Computed values

crystal  symmetry  system  functional  remark  out-of-plane strain normal to (001) [%]
CoPt6Sn  P4/mmm, #123  ε_biax = +1% in the (001) plane  DFT-PBEsol  -  -1.354
TlSe-type In0.5Ga0.5Se  I4/mcm, #140  ε_biax = +1.2% in the (001) plane  DFT-r2SCAN  -  -0.430
chalcopyrite CuAlS2  I-42d, #122  ε_biax = -1% in the (001) plane  DFT-HSE06  -  0.867
ordered Ga0.6Al0.4As  I-4m2, #119  ε_biax = -1% in the (001) plane  DFT-r2SCAN  -  0.898
Hf2FePtSb2  I-42d  +1.2% biaxial strain in the (001) plane  DFT-HSE06  -  -0.847
Co4Ni3Ga  I4/mmm  -1% biaxial strain in the (001) plane  DFT-PBEsol  -  1.196
Pb3MgS4  P4/mmm, #123  ε_biax = +2% in the (001) plane  DFT-HSE06  -  -0.642
BaFe2Se4  I4/m, #87  ε_biax = +1.5% in the (001) plane  DFT-PBEsol  not the ground state  -0.541
Fe4CoGa5  P4/mmm, #123  ε_biax = +2% in the (001) plane  DFT-PBEsol  -  -2.215
tetragonal LaVO4  I41/amd, #141  ε_biax = +2.25% in the (001) plane  DFT-HSE06  -  -1.031
CaAg6Ge2  P4/mmm, #123  ε_biax = +2% in the (001) plane  DFT-r2SCAN  -  -2.278
CaLaIr4As4  P4/mmm  +4.5% biaxial strain in the (001) plane  DFT-r2SCAN  -  -5.886
Ca2FeO3Cl  P4/nmm, #129  ε_biax = +2% in the (001) plane  DFT-r2SCAN  -  -2.047
Ti2Cu3  P4/nmm, #129  ε_biax = +3.6% in the (001) plane  DFT-r2SCAN  -  -2.931
Fe4IrAl5  P4/mmm, #123  ε_biax = -1.6% in the (001) plane  DFT-PBEsol  -  1.579
Sr4In3AuN4  I4mm, #107  ε_biax = +0.75% in the (001) plane  DFT-r2SCAN  -  -0.384